Zr2V3Si4 (space group P21/c, #14) by r2SCAN -> colour CIELAB (L*) 75, colour CIELAB (a*) 2, colour CIELAB (b*) 3, colour CIELAB (C*) 4
Pt3Ga7 (space group Im-3m, #229) by r2SCAN -> colour CIELAB (L*) 79, colour CIELAB (a*) -2, colour CIELAB (b*) 5, colour CIELAB (C*) 5
Mg2In2Bi (space group P4/mbm, #127) by r²SCAN+rVV10 -> colour CIELAB (L*) 93, colour CIELAB (a*) 1, colour CIELAB (b*) 4, colour CIELAB (C*) 4
La4PtAgAu2 (space group R-3m, #166) by r2SCAN -> colour CIELAB (L*) 79, colour CIELAB (a*) -3, colour CIELAB (b*) 16, colour CIELAB (C*) 16